DFT results

At the r2SCAN+rVV10 level, gamma-GeTe (+3% biaxial strain in the (001) plane) shows a lowest optical phonon at the zone centre (negative if imaginary) of -26.41 cm⁻¹.

At the PBEsol level, Ag2ZnSnS4 (space group No. 121) (+0.5% biaxial strain in the (110) plane) shows a lowest optical phonon at the zone centre (negative if imaginary) of 44.70 cm⁻¹.

At the HISS level, Sc2AuIn (space group No. 123) (at 2 GPa) shows a lowest optical phonon at the zone centre (negative if imaginary) of 74.33 cm⁻¹.

According to HSE06, CaNi2InZn2 (space group P-3m1) has a lowest optical phonon at the zone centre (negative if imaginary) of 90.52 cm⁻¹.

At the EAM (force field) level, Pt3Ni2Au (space group P4/mmm) (at 7.5 GPa) shows a lowest optical phonon at the zone centre (negative if imaginary) of 59.47 cm⁻¹.

At the PBEsol level, AgCdScSe3 (space group No. 8) shows a lowest optical phonon at the zone centre (negative if imaginary) of 27.57 cm⁻¹.

According to PBEsol, NbSnO4 (space group No. 198) has a lowest optical phonon at the zone centre (negative if imaginary) of -120.1 cm⁻¹.

At the PET-OMAD-S (machine-learned potential) level, ordered ScSi0.5Ge0.5 (space group No. 38) (+1.12% shear strain between [010] and [001]) shows a lowest optical phonon at the zone centre (negative if imaginary) of 146.7 cm⁻¹.